DFT results

HfO₂ (111) surface (polar orthorhombic phase, space group Pca2_1, No. 29), polar axis c, with water at a chemical potential of -1.0 eV from a free molecule's energy at 0 K, lowest termination found, mean of both sides, with H⁺ taken off on the polarization's positive face and H⁺ added on its negative one
functional: r²SCAN+rVV10
remark: not checked against measurements
water coverage: 8.9 H2O per nm²

(110) surface of non-polar orthorhombic (Pbcn) ZrO2, with water at a chemical potential of -1.0 eV from a free molecule's energy at 0 K, lowest termination found
functional: r²SCAN+rVV10
remark: not checked against measurements; the Pbcn crystal isn't quite a minimum
water coverage: 5.1 H2O per nm²